{"formula": "HfO2", "sg": "Pca21", "case": "F on O's site next to N on O's site, charge -1, spin 1/2, on the O site with 3 Hf at a mean 2.10 Å and the O site with 4 Hf at a mean 2.18 Å, about C1 symmetry, nucleus: F with 3 Hf at 2.15 to 2.31 Å, part of the defect, 2.15 Å from the atom with the most spin", "xc": "r2SCAN on HSE06 geometries", "remark": "this charge is never the stable one; the electron may be partly the host's own; in a test radical the isotropic part was over 25% off the all-electron value", "isotropic ¹⁹F hyperfine coupling a [MHz]": 2.24, "axial ¹⁹F hyperfine coupling b (A∥ = a + 2b) [MHz]": 4.48}
{"formula": "monoclinic ZrO₂", "case": "F-Ge pair (F_O–Ge_Zr), charge 0, spin 1/2, on the O site with 3 Zr at a mean 2.09 Å, about C1 symmetry, nucleus: F with 2 Zr at 2.10 to 2.22 Å, part of the defect, 2.48 Å from the atom with the most spin", "xc": "PBEsol on HSE06 geometries", "remark": "this charge is never the stable one; in a test radical the isotropic part was over 25% off the all-electron value", "isotropic ¹⁹F hyperfine coupling a [MHz]": 259, "axial ¹⁹F hyperfine coupling b (A∥ = a + 2b) [MHz]": 39.7}